DFT results

r2SCAN-D4/SMD//B3LYP-D4 gives the aqueous cleavage of the Ti-O bond of TiF3-OTi(OH)3 (a cluster model of TiO2) by acid hydrolysis with H3O⁺ (3 further explicit waters, etchant at 1 mol/L, hydrolysis) (remark: this method missed its lab check; includes the metal's uptake of water; the metal may hold too few waters; forms with a further bridge, which can be much lower, were left out) a Gibbs free energy of the reactant complex relative to the separated reactants at 25 °C of -46.3 kJ mol⁻¹, a ΔG‡ (Ti–O cleavage, 25 °C, vs. separated reactants) of 15.6 kJ mol⁻¹ and a Gibbs energy ΔG of the post-reactive complex relative to the reactants at infinite separation (25 °C) of -3.8 kJ mol⁻¹.
RPBE on r2SCAN geometries predicts that a substitutional Fe dopant (FeAl) in Al (aluminum) [Fm3̄m, no. 225] (remark: not checked against measurements) has a solution energy of Fe relative to bulk Fe of -0.29 eV.
HSE06 gives Al on Si's site next to La on Hf's site in HfSiO4 [I41/amd] (charge -1, spin 1/2, about C1 symmetry, nucleus: Hf with 8 O at 2.05 to 2.30 Å, 2.05 Å from the atom with the most spin) a ∫(ρ↑ − ρ↓) dV over the atom's Voronoi cell of -0.013 electrons, a s-orbital spin population in the atom's PAW sphere of -0.001 electrons, an atomic p spin population ρp (PAW sphere) of -0.001 electrons and an atomic d spin population ρd (PAW sphere) of -0.013 electrons.
PBEsol on HSE06 geometries gives Si-site Ta (TaSi) in 4H-silicon carbide (4H polytype, charge -1, spin 1, on the quasi-cubic site of Si, about C3v symmetry, nucleus: Si with 4 C at 1.86 to 1.91 Å, 3.31 Å from the atom with the most spin, mean of 3 alike) (remark: the isotropic part lacks core polarization) a ²⁹Si isotropic hf coupling (Axx + Ayy + Azz)/3 of -19.5 MHz and an anisotropic ²⁹Si hyperfine constant b (A∥ = a + 2b) of -0.59 MHz.
r²SCAN gives an O atom (bonded to 2 In and 2 Zn; 3.23 Å from the defect) at an O vacancy (charge 0; the missing O was bonded to 2 In and 2 Zn; nearest metals In at 1.5 Å, Zn at 1.8 Å, Zn at 2.2 Å, Ga at 3.0 Å and In at 3.1 Å) in amorphous In-Ga-Zn oxide (In:Ga:Zn = 1:1:4) (remark: such values missed their lab check; a learned potential made the glass) an electric quadrupole coupling constant C_Q of the O-17 nucleus of -2.11 MHz and a η (EFG) of 0.65.
r2SCAN+rVV10 predicts that P21/c HfO₂ with 6.25% of the cations replaced by Ho, charge-balanced by O vacancies at 1.56% site concentration (zero external stress, random alloy modelled by one Hf₃₀Ho₂O₆₃ SQS) has a crystal density of 9.997 g cm⁻³ and an effective phonon frequency of the polar modes of 342 1/cm.
RPBE//r2SCAN+rVV10 predicts that the reaction N-H* + SiMe3(NMe2) → N-SiMe3* + HNMe2 (first ligand exchange) on θ-TaN(0001) capped by a complete NH layer in place of the next N plane (surface cell area 0.89 nm²) (remark: r2SCAN+rVV10 missed its lab check on barriers; its electronic state is in doubt) has an activation barrier relative to the adsorbed state of 3.57 eV, a saddle-point energy relative to the separated reactants of 4.02 eV, a reverse reaction barrier relative to the adsorbed product state of 3.09 eV and a maximum uphill energy along the full pathway through desorption, from any state to any later one of 4.02 eV.
rev-vdW-DF2//r2SCAN+rVV10 predicts that the reaction Zr(py)2* + 4 F* → Zr vacancy + ZrF4(py)2(g) (py = pyridine) at a top Zr atom (originally bonded to 6 F; already out on the surface, 6.4 Å from its lattice site) on fluorinated monoclinic ZrO2(-111), with 18.0 F per nm² (in a rebuilt form of the surface, 1.33 nm² cell) (remark: not checked against measurements; crowded by its periodic images; includes a rearrangement of the surface; the surface has many rebuilt forms, and lower ones may exist; the surface is metastable, as it has a lower form) has an E_des of the etch product of 3.20 eV.
harmonic transition-state theory on r2SCAN+rVV10//rev-vdW-DF2 predicts that the reaction SiH2Cl2* → SiHCl2* + H* on Si-terminated TaSi2(10-12) precovered with 3.9 N(CH3)2 per nm² (1.53 nm² cell) (remark: the same calculation in rev-vdW-DF2 missed its lab check on clean surfaces' barriers; the layer rearranges into a higher form than its reference, and a lower one may exist; the surface itself rearranges; getting through the layer probably has a higher barrier) has a log10 of the reverse rate constant in s⁻¹ at 300 °C, per site at unit coverages of 9.6.
HSE06 on r2SCAN geometries predicts that an O atom (of a hydroxyl; neighbours Ga at 1.87 Å (which has 4 O), In at 2.19 Å (6 O); H at 0.989 Å; 0.99 Å from the defect) at interstitial H (charge -1; as a hydroxyl; nearest metals Ga at 2.5 Å, In at 2.7 Å, In at 2.8 Å, In at 3.0 Å and Ga at 3.0 Å) in amorphous In-Ga-Zn oxide (In:Ga:Zn = 2:3:1) (remark: such values missed their lab check; a learned potential made the glass; it may ionize in a larger cell; metals trap two of the electrons, and in HSE06 such forms are almost never as stable as charge +1) has an electric quadrupole coupling constant C_Q of the O-17 nucleus of -5.36 MHz and a η (EFG) of 0.89.
r²SCAN gives an O atom (bonded to 1 In, 1 Ga and 1 Zn; 2.62 Å from the defect) at interstitial H (charge -1; as H on metal; nearest metals Ga at 1.8 Å, Zn at 1.8 Å, Zn at 2.8 Å, In at 2.9 Å and Ga at 3.1 Å) in amorphous In-Ga-Zn oxide (In:Ga:Zn = 1:3:2) (remark: not checked against measurements; a learned potential made the glass; usually not the lowest form at this charge; without the cell's charged background, about 0.2 eV higher per unit of positive charge; with the core hole its sign may differ) an initial-state O 1s core-level shift (CLS) from the mean O binding energy in the defect-free film of -0.38 eV and an initial-state O 1s core-level binding energy shift relative to the same atom in the defect-free structure of -0.33 eV.
harmonic transition-state theory on rev-vdW-DF2 predicts that the reaction Ir(acac)3* → Ir(CH₃C(O)CC(CH₃)O)(acac)2* + H* on Ir(211) precovered with 5.5 CO per nm² (1.82 nm² cell, acac: acetylacetonate) (remark: this method missed its lab check on clean surfaces' barriers; may be too fast, as any rise to the separated fragments isn't counted) has a log₁₀ of the forward rate constant kf (s⁻¹) at 200 °C of 9.2, a log₁₀ of the forward rate constant kf (s⁻¹) at 300 °C of 9.9 and a log₁₀ of the forward rate constant kf (s⁻¹) at 400 °C of 10.4.
HISS + one-dimensional multiphonon theory with HSE06 coupling predicts that an Al–vacancy defect pair (AlSi–VO) in α-quartz silica (N↑ − N↓ equivalent to 1 μB at q = 0 and 0 μB at q = -1) (remark: one charge is never the lowest (negative U); such values missed their lab check badly, and real capture can be far faster) has a direct NMP electron capture cross section, 300 K, charge state 0 of 1.3e-19 cm².
r²SCAN gives In diffusion by exchange with a vacancy in RuTi [Pm3̄m, no. 221] (substitutional on the Ru site, paired with V_Ru) (remark: a structure wasn't relaxed in its final electronic state) a net Bader charge of the In atom in the transition state of -0.65 e, a μ(In) at the transition state of 0 μB, a transition-state relaxation volume of 9.1 Å³, a shortest In–Ti separation in the transition-state geometry of 2.74 Å and a shortest In–Ru separation in the transition-state geometry of 3.00 Å.
r2SCAN+rVV10 predicts that the reaction Si-CH3 + CH3OH → Si-OCH3 + CH4 of one molecule with one Si-CH3 bond in methylated silica glass (SiCOH) with equal numbers of methyl groups and Si atoms (simulation cell Si₂₂C₂₂O₃₃H₆₆) (attack at the Si of one SiO3C1 unit, 1.85 Å bond picked for low final-state energy, leaving C attached to 3 H and 1 Si at 111°, 111° and 112° to this bond) (remark: not checked against measurements; the glass is a bond-switching model) has a pre-reactive complex energy relative to the separated reactants (free molecule and empty glass) of -0.04 eV.
r2SCAN on HSE06 geometries predicts that Ga-site Ru (RuGa) in GaP (gallium phosphide) (charge -1, spin 1, about C3v symmetry, nucleus: Ru with 4 P at 2.27 to 2.32 Å, part of the defect and with the most spin) (remark: the ground state is unsure) has a ∫(ρ↑ − ρ↓) dV over the atom's Voronoi cell of 1.039 electrons.
HSE06 ΔSCF on r2SCAN+rVV10 geometries gives a surface O atom (bonded to H and 2 Al; donating an H bond to O; 2.5 Å below the adsorbate-free surface's top heavy atom) beside the adsorbed product of the step O-H* + TiCl4 → O-TiCl3* + HCl on Al₂O₃ (amorphous, 7.2 surface OH per nm²) (coverage = 0.90/nm2) (remark: its lab check passed, but had no case like this; one small patch, and a learned potential made the glass; the surface is metastable, as it has a lower form; the product may have lower forms) a BE(O 1s) relative to E_vac of the surface prior to adsorption (single-line experimental calibration) of 537.67 eV and a binding energy offset of the oxygen 1s photoemission peak from the substrate's own peak of 1.68 eV.
harmonic transition-state theory on optB88-vdW//rev-vdW-DF2 gives the elementary step *N₂H₄ → 2 *NH₂ on Mo(110) in the presence of 2.7 preadsorbed N(CH₃)₂ species per nm² (1.12 nm² surface supercell) (remark: the same calculation in rev-vdW-DF2 missed its lab check on clean surfaces' barriers) a log₁₀ of the forward rate constant kf (s⁻¹) at 200 °C of 12.6, a log₁₀ of the forward rate constant kf (s⁻¹) at 300 °C of 12.7, a log₁₀ of the forward rate constant kf (s⁻¹) at 400 °C of 12.9 and a log10 of the reverse rate constant in s⁻¹ at 300 °C, per site at unit coverages of -14.6.
HISS predicts that Be on Ga's site next to a vacancy of O in beta-Ga2O3 [C2/m] (on the Ga site with 6 O neighbours at a mean 2.00 Å and the O site with 3 Ga neighbours at a mean 1.87 Å, net spin 1 μB at charge 0 and 0 μB at charge -1, in a metastable form at charge 0) (remark: one charge is never the lowest (negative U); such values missed their lab check) has a PL FWHM (0 K, electron capture, initial charge 0) of 0.58 eV.
BEEF-vdW on rescaled rev-vdW-DF2 geometries predicts that Cl adsorbed on Co/Si-terminated CoSi₂(110) (lowest-energy site at a coverage of 1.2 Cl/nm²) (remark: the same calculation in rev-vdW-DF2 missed its lab check on pure metals) has a chemisorption energy of Cl relative to HCl(g) − ½ H₂(g), negative if exothermic of -0.95 eV.
ωB97X-D3(BJ) gives gaseous Pt(OH)(hfac)⁺ (doublet, cation of: (hexafluoroacetylacetonato)(hydroxo)platinum) a zero point energy (ZPE) of 2.244 eV.
PBE0-D3(BJ)/SMD//B3LYP-D4 with no outer waters and a literature proton hydration energy gives the dissociation step [Au(NH₂OH)(H₂O)]⁺ = [Au(NH₂OH)(OH)] + H⁺ (aqueous) (ligand, in any protonation state: hydroxylamine) (remark: the same calculation in ωB97M-V/SMD missed its lab check; the method's mean absolute error on like measurements is 4.1 log units) an acidity constant pK_a at 25 °C of 3.6.
PBE0-D3(BJ) on r2SCAN+rVV10 geometries predicts that the reaction Si-OH + HBr → Si-Br + H2O of one molecule with one Si-OH bond in SiO₂ (amorphous, Si:OH = 6:1, model formula Si₃₆O₇₅H₆) (one site selected for a low-lying product, d(Si–O) = 1.62 Å, ∠Si–O–H = 118°, attacked Si with 4 O neighbors, leaving O with 1 H and 1 Si) (remark: the glass is a bond-switching model) has a calculated E_LUMO − E_HOMO at Γ for the starting cell without the molecule of 8.32 eV, a calculated HOMO–LUMO gap of the reactant-complex cell at Γ of 6.86 eV, a calculated transition-state band gap at Γ of 6.85 eV and a calculated product-state energy gap of the cell at the Gamma point of 7.49 eV.
DD-PBE0 on HSE06 geometries gives P on Si's site next to a vacancy of O in ZrSiO4 [I41/amd] (charge 0, spin 1/2, about Cs symmetry, nucleus: Zr with 7 O at 2.15 to 2.29 Å, with the most spin) (remark: hardly checked against measurements for such a metal; the orbital term is left out, and may be large; the isotropic part lacks core polarization) a ⁹¹Zr dipolar hyperfine term T (A∥ = a_iso + 2T) of -15.9 MHz.